DFT results

1. lead tin selenide Pb4SnSe5 [#12], Li_Pb (site 1 of 2), on 1 of 12 sublattice sites: r²SCAN+SOC (remark: doubtful: it includes the strain energy of another functional's geometry) substitutional energy -0.77 eV
2. Mo-Ru-Ni compound MoRuNi [#12], (001) slab, 6.0 Å slab: MACE-MPA-0 (machine-learned potential) γ_surf 2.89 J m-2
3. calcium monosilicide, film, in (100) orientation,, ≈11-Å-thick layer: DFT-r2SCAN D(E) averaged from about 0.2 eV below to about 0.2 eV above E_F 0.422 states/eV per atom
4. bismuth oxyselenide [#139], neutral Vac_Se, 25-site supercell, all Δμ = 0 relative to the elemental phases: DFT (LDA) (remark: doubtful: it includes the strain energy of another functional's geometry) defect formation enthalpy ΔH_f 2.87 eV
5. B2 cobalt monoaluminide(110) surface, 9.9 Å slab: DFT-r2SCAN (remark: doubtful: it includes the strain energy of another functional's geometry) γ_surf 2.44 J m-2
6. Zr2Rh [I4/mcm]: DFT-PBEsol D(E) averaged from about 0.4 eV below to about 0.4 eV above E_F 1.240 states/eV per atom
7. Nb3S3TeSe2, sheet: DFT-r2SCAN (remark: doubtful: the average over energy may be far from the value at the Fermi level itself, and can even change the other way) D(E) averaged from about 0.4 eV below to about 0.4 eV above E_F 0.697 states/eV per atom
8. platinum telluride PtTe [#194], (10-10) slab, 14.6 Å slab: DFT-PBE (remark: doubtful: it includes the strain energy of another functional's geometry) γ_surf 0.32 J m-2